Simulation summary

DFT (r2SCAN) predicts that Zr replacing Hf in monoclinic hafnium(IV) oxide (remark: this charge state isn't settled) has a d$_{min}$(Zr–O), q = +1 of 2.05 Å and a Δr(Zr) from the lattice site, q = +1 of 0.06 Å.